Formula & Space group & System & Functional & HSE06 band gap of the underlying bands, including spin–orbit coupling [eV] \\
\hline
Zn2GeSiAs4 & I-4 & temperature: 300, bands: hse06, carriers: electrons, doping: 19 & r²SCAN's bands fitted to HSE06's (with spin-orbit coupling) & 1.35 \\
monoclinic Cu₂ZnIn₂S₅ & Cm, no. 8 & - & r²SCAN's bands fitted to HSE06's (with spin-orbit coupling) & 1.20 \\
cubic Th₃Sb₄ & I-43d, no. 220 & temperature: 600, bands: hse06, carriers: electrons, doping: 19 & r²SCAN's bands fitted to HSE06's (with spin-orbit coupling) & 0.09 \\
rhombohedral MgCdSn₂O₆ & R3, no. 146 & temperature: 300, bands: hse06, carriers: electrons, doping: 19 & r²SCAN's bands fitted to HSE06's (with spin-orbit coupling) & 3.54 \\